Crystal	Case	Theory	Remark	Reaction energy per molecule relative to the uncoated surface and gas-phase molecules (negative = favorable) [eV]
bare Cu(111)	ordered monolayer of the carboxylic acid C7H5F9O2 (R-COOH → RCOO* + ½ H2, R = 1H,1H,2H,2H-perfluorohexyl), 2.6 molecules per nm², 1 per cell	optB88-vdW on rev-vdW-DF2 geometries	not checked against measurements	-1.19
clean (0001) facet of α-phase Al2O3	ordered monolayer of the phosphonic acid C11H25O3P (R-PO(OH)2 → RPO3H* + H*, R = undecyl, H* on a surface anion), areal density 2.56 nm⁻², 1-molecule supercell	BEEF-vdW on rev-vdW-DF2 geometries	not checked against measurements; protons moved, so the layer isn't quite the equation's product; includes a rearrangement of the surface	-4.59